Simulation summary

Task: estimate the PBEsol, harmonic result for NiSbAs (Pmn2_1, #31) (element: Sb).
Answer: Sb RMS thermal displacement per Cartesian direction at 298 K from PBEsol 0.0801 Å